DFT results

compound; case; theory; computed band gap [eV]
SnSeS; (110) surface slab, about 8 Å thick ({100} on the underlying cubic axes), with O for the outermost S; DFT-PBEsol; 0.60